Calculations on an Ag substitutional on Ti in tetragonal SrTiO₃ (I4/mcm) (charge -1, spin 1, about C1 symmetry, nucleus: Ag with 6 O at 2.07 to 2.09 Å, part of the defect and with the most spin) with hybrid DFT (HSE06) (remark: transition-metal guests' couplings missed their lab check; some of the distortion may be the host's own; the orbital term is left out, and may be large) yield an anisotropic ¹⁰⁷Ag hyperfine constant b (A∥ = a + 2b) of 0.29 MHz.